First-principles data

Crystal	Symmetry	Case	Theory	Binding energy for single-Cu insertion [eV]	Relaxation volume of one Cu interstitial [Å^3]	Change in total magnetic moment of the cell on adding one Cu atom [μ_B]
MgMo2O7	P21/c	interstitial Cu	DFT-r2SCAN	-1.71	1.4	1